| formula | symmetry | case | theory | remark | result |
|---|---|---|---|---|---|
| Pd2B | Pnnm | N substituting for B, 1 in 8 | r²SCAN+SOC | - | density of states within about 0.4 eV of the Fermi level 0.257 states/eV per atom |
| (101) Mn3Si4 surface | I4/mmm | slab thickness = 8.5 Å | GGA-PBEsol | - | work function 4.54 eV |
| SnHf2S3Se3 | P3m1 | Al_Sn, 1 out of 4 | rMS-RPBEl | doubtful: the moment doesn't fit the electron count, so bands are partly filled on this k-mesh | net spin moment of the cell 0.613 μB; largest spin moment on one atom 0.026 μB |
| ordered Hf2Sb0.75As0.25 | Amm2 | - | PET-MAD-S 1.6 (machine-learned potential) | - | formation energy -0.55 eV/atom |
| Sc2IrCo | Fm-3m | neutral Co-on-Ir antisite, 32-atom cell, from the pure elements | AM05 | doubtful: it includes the strain energy of another functional's geometry | formation energy 1.53 eV |
| kesterite SnZnCu2Se4 | - | As_Sn, 1 out of 5 | MS1 | doubtful: the moment doesn't fit the electron count, so bands are partly filled on this k-mesh | net spin moment of the cell 0.853 μB; largest spin moment on one atom 0.088 μB |
| MgB7 | C2/m | O substituting for B (site 1 of 5), 1 in 56 | HSE | - | calculated gap between filled and empty levels 0.453 eV; net spin moment of the cell 1 μB; largest spin moment on one atom 0.125 μB |
| ScRbO2 | I-42d | - | r²SCAN+D3(BJ) | - | hole mass (harmonic mean over directions) 2.000 m_e |
| (11-20) GaBAs2 surface | P3m1 | slab thickness = 11.0 Å | r²SCAN | - | surface energy 0.40 J/m2 |
| PdZrAs | P63/mmc | V_Zr[0] (site 2 of 2), cell size N_atoms = 36 | r²SCAN | - | mean outward shift of the defect site's first shell of neighbours -0.023 Å; largest shift of a host atom 0.101 Å |
| LiCsTeBr6 | P312 | - | AM05 | - | formation energy -1.03 eV/atom |
| ordered W0.8Mo0.2 | I4/m | Pb_Mo, 1 out of 5 | GGA-PBEsol | - | substitution energy 3.23 eV |
| Al2Ca3P4 | C2/c | Pb_Al, 1 out of 8 | r²SCAN | - | lattice constant a 12.65 Å; lattice constant b 9.891 Å; lattice constant c 6.587 Å; mean distance from the doped site to its 4 nearest neighbours 2.680 Å; change in volume per atom 2.870 % |
| Ag3Sc2 | I4/mmm | - | GGA-PBEsol | - | density of states within about 0.4 eV of the Fermi level 0.695 states/eV per atom |
| AlV2Ti2N3 | P63/mmc | O_N (next to 6 Ti), 16.7% O substitution | r²SCAN | - | lattice constant a 2.946 Å; lattice constant c 22.82 Å; mean distance from the doped site to its 6 nearest neighbours 2.199 Å; change in volume per atom 0.678 % |
| V3ScLuO8 | Cm | - | vdW-DF | doubtful: it includes the strain energy of another functional's geometry | energy of mixing from Sc2V3O8 and Lu2V3O8 in the C2/m structure 4.087 meV/atom |